Calculated properties

cubic Si [Fd-3m, cubic], Na in an interstitial site at the coherent twin boundary with (111) twin plane, +1 charge state, referenced to its preferred site in the bulk by PBEsol on rescaled r2SCAN geometries (VASP) (remark: not checked against measurements) → site energy ΔE for 6-fold Si coordination, 0.0 Å from the central plane of the planar defect -0.693 eV
GaAs [F-43m], Ge on As's site at the intrinsic stacking fault on (111), charge -1, relative to its site in the bulk on the polar fault's lower-energy side by PBEsol on rescaled r2SCAN geometries (VASP) (remark: not checked against measurements; uncertain by about 0.005 eV from the potential step across the fault) → site energy at 0.4 Å from the fault center toward the anion face (hexagonal stacking) 0.022 eV, site energy ΔE in a hexagonal (h) stacking environment, 2.9 Å from the centre of the planar defect towards the cation-terminated face 0.013 eV, site energy at 3.7 Å from the fault center toward the anion face (cubic stacking) 0.010 eV
cubic Ge [Fd-3m, cubic], copper interstitial at an intrinsic-type stacking fault with (111) fault plane, +1 charge state, referenced to its preferred site in the bulk by r2SCAN (VASP) (remark: not checked against measurements) → site energy ΔE for 4-fold Ge coordination, 11.1 Å from the central plane of the planar defect 0.067 eV, site energy ΔE for 4-fold Ge coordination, 11.9 Å from the central plane of the planar defect 0.068 eV, site energy ΔE for 6-fold Ge coordination, 13.1 Å from the central plane of the planar defect 0.010 eV
hexagonal SiC [P63mc, hexagonal], thallium occupying the silicon site at a triple Shockley fault with (5,3) stacking on the (0001) plane, 4H host, Zhdanov sequence running toward the Si-terminated surface, -1 charge state, energy zero at its bulk hexagonal site on the polar SF's lower-energy side by PBEsol on rescaled r2SCAN geometries (VASP) (remark: not checked against measurements; uncertain by about 0.01 eV from the potential step across the fault) → site energy at 0.9 Å from the fault center toward the anion face (cubic stacking) 0.127 eV, site energy ΔE in a hexagonal (h) stacking environment, 1.6 Å from the centre of the planar defect towards the cation-terminated face 0.052 eV